compound	symmetry	case	method	remark	result
α-cristobalite SiO2(101) with 4.9 Q3 silanols (single Si-OH) per nm²	-	reaction O-Zr(C5H5)(NMe2)2* + NH3 → O-Zr(C5H5)(NH2)(NMe2)* + HNMe2 (co-reactant's ligand exchange; following O-H* + ZrCp(NMe2)3 → O-Zr(C5H5)(NMe2)2* + HNMe2; the grafted Zr is bonded to one O of the surface), lateral cell area of 1.63 nm²	HSE06-D3(BJ)//r²SCAN+rVV10	not checked against measurements; other bonds change too	energy of the separated products relative to the separated reactants 0.18 eV; E_rxn with the gaseous product still adsorbed, relative to the separated reactants -0.35 eV; product desorption energy 0.53 eV
HfO2:La (Pca2₁, 6.25% cation-site substitution, 1.56% of O sites vacant for charge balance)	-	biaxially strained (+2%) (001) film, one Hf30La2O63 special quasi-random supercell, monodomain state, direction 1 the long axis and direction 3 the polar axis, with P measured from fluorite	DFT (PBEsol)	not checked against measurements	elastic stiffness C11 220 GPa; elastic stiffness C22 334 GPa; elastic stiffness C33 327 GPa; elastic stiffness C23 103 GPa; elastic stiffness C13 66 GPa; elastic stiffness C12 69 GPa
baddeleyite-type HfO2	-	lead incorporated on the hafnium sublattice, total magnetization (μB): 1 for q = -1, 0 for q = -2	HISS	one charge is never the lowest (negative U); such values missed their lab check	vertical PL energy, conduction band electron captured by the defect at q = -1 1.71 eV; vertical optical transition energy for electron ionization at q = -2 4.03 eV
MgGa2	P63/mmc	r2SCAN structure	r2SCAN meta-GGA	-	ballistic conductance per unit area across the (0001) plane 0.357 ×10¹⁵ S/m²; ballistic conductance per unit area across the (10-10) plane 0.452 ×10¹⁵ S/m²; ballistic conductance per unit area across the (11-20) plane 0.466 ×10¹⁵ S/m²; ballistic conductance per unit area across the (10-11) plane 0.444 ×10¹⁵ S/m²